According to PBE+D3(BJ), Cd3HgS2Se2 (Pmm2) has a lowest zone-center optical phonon frequency (negative if imaginary) of 24.24 cm^-1. According to GGA-PBE, β-tin nitride (P63/m) has a lowest zone-center optical phonon frequency (negative if imaginary) of 54.85 cm^-1.